crystal & symmetry & case & method & surface energy γ [J m-2] \\
\hline
marcasite-type ruthenium diantimonide & - & (010)-oriented surface, Sb-terminated, with Ru beneath & r²SCAN & 1.2 \\
BaMnP2O7 & P21/c & (011) surface, ending in Ba over O, Mn and O & r²SCAN+U & 0.7 \\